- Ru (0001), bare, reaction HfCpCl3 → C5H4Cl3Hf* + H* (by C-H scission; HfCpCl3 = trichloro(cyclopentadienyl)hafnium), surface cell area 1.01 nm²: rev-vdW-DF2//r2SCAN+rVV10 (remark: not checked against measurements) reaction energy to the adsorbed products relative to the separated reactants (annealed surface) -2.51 eV
- amorphous SiO2 film surface with an areal OH density of 4.1/nm², reaction O-H* + Si(OH)(OtBu)3 → O-Si(OH)(OtBu)2* + tBuOH (Si(OH)(OtBu)3 = tris(tert-butoxy)(hydroxy)silane), surface cell area 1.45 nm²: rev-vdW-DF2//r2SCAN+rVV10 (remark: not checked against measurements; one patch of a glass that a learned potential made; the slab has a lower form) energy change of reaction from isolated reactants to adsorbed products -1.41 eV, E(separated products) − E(separated reactants) -1.02 eV, byproduct desorption energy, E_des 0.39 eV